Calculated properties

Crystal, Space group, Functional, Remark, Result
tetragonal VCoGa2, P4/mmm, r²SCAN, "With all its spins parallel, the crystal lies 8.3 meV per spin above this order in r2SCAN, which is far less than in the model. So its spins don't follow the model, and none of these values can be relied on", mean atomic spin moment of vanadium including its induced spin density 0.48 Bohr magnetons; mean atomic spin moment of cobalt including its induced spin density 0.67 Bohr magnetons
Zr3Ru4Al, R-3m, r²SCAN, -, closest Zr–Ru contact distance 2.67 Å; closest Ru–Al contact distance 2.75 Å
rhombohedral AgCu3S3, R-3, r²SCAN, -, spectral width of the hyperbolic regime 0.23 eV; ⟨ε2^inter⟩ (800–2500 nm) 12
monoclinic Y4NiPd3, Pm, r²SCAN, -, ρλ along the worst axis 22.8 ×10⁻¹⁶ Ω m²
rhombohedral Rb3Y3HfSe8, R-3m, r²SCAN+rVV10, -, hull distance 7 meV/atom; atomization energy per atom 4.86 eV atom⁻¹; volumetric mass density 4.74 g/cm³; formation energy per atom including spin-orbit coupling -1.935 eV atom⁻¹
orthorhombic Mg3Ni6Si5, Pmmn, r²SCAN, -, interband imaginary permittivity ε″ at 3 eV 12; interband imaginary permittivity ε″ at 5 eV 7.5
rhombohedral Ba8Sr6Pt, R-3, r²SCAN, -, spin contribution to the total magnetic moment with SOC 1.45 μB per formula unit
Zr2IrGa8, P4/mmm, r²SCAN, -, optical absorption per unit volume of a small spherical particle in water between 400 and 700 nm 15 μm²/μm³; optical absorption per unit volume of a small spherical particle in water between 700 and 1350 nm 4.6 μm²/μm³